compound & case & functional & remark & result \\
\hline
Si(100)-(2×1) with coadsorbed NH₂ and H (one pair per dimer, all NH₂ along one edge of the dimer row) & band of the symmetric N-H stretch of weakly hydrogen-bonded NH2 bonded to Si (one mode per cell) at the reacting site after the step N-H* + MoO2Cl2 → N-MoO2Cl* + HCl, computational cell 1.2 nm² in area & rev-vdW-DF2 & the product may have lower forms & harmonic normal-mode frequency 3402 cm-1 \\
(101) surface of α-cristobalite SiO₂ with 4.9 Q³ silanols/nm² & band of the rock of CH3 bonded to O (2 modes per cell) at the reacting site after the step O-H* + Hf(MeCp)2Me(OMe) → O-Hf(MeCp)2(OMe)* + CH4, computational cell 1.6 nm² in area & r2SCAN+rVV10 & such values missed their lab check in r2SCAN+rVV10; the product may have lower forms & harmonic band position averaged over modes with intensities as weights 1187 cm-1; vibrational wavenumber in the harmonic approximation with hydrogen exchanged for deuterium 918 cm-1 \\